Simulation summary

BEEF-vdW run on LiTiTe2 in P-3m1, (11-20) facet, 9.7 Å thick film finished: net magnetic moment μ = 0.13 μ_B/atom
LDA run on CsFeGaF6 in P312, (11-20) facet, 5.4 Å thick film finished: electron affinity (EA) = 2.97 eV
GGA-PBEsol run on CaMn2SnO6 in R3, Mg substituting for Mn (site 2 of 2), 1 in 8 finished: total spin moment per cell = 27 Bohr magnetons, largest local spin magnetic moment μ_spin = 3.751 Bohr magnetons
r²SCAN+SOC run on TaRuPtPd in Pmmm, neutral Ta vacancy, 32 atoms per supercell finished: density of states within about 0.4 eV of the Fermi energy = 0.765 states/eV per atom
PET-OMAD-S (machine-learned potential) run on Sn2Ge3SeTe4 in R3m finished: G_VRH = 22.93 GPa, Young's modulus E in the Hill approximation = 57.31 GPa, elastic modulus C11 = 79.52 GPa, elastic modulus C12 = 18.33 GPa, elastic modulus C13 = 28.24 GPa, elastic modulus C33 = 43.94 GPa
SevenNet-l3i5 (machine-learned potential) run on Ni8Zr5Ti3 in I4/mmm finished: atomic volume = 15.6 Å³/atom
rMS-RPBEl run on copper germanium selenide in P31m, Al atom occupying a Ge lattice site, sublattice concentration 1/6 finished: density of states within about 0.4 eV of the Fermi energy = 0.378 states/eV per atom
r²SCAN run on Fr2Na3I5 in C2/m finished: lowest Γ-point phonon frequency excluding acoustic modes (imaginary reported as negative) = 27.99 1/cm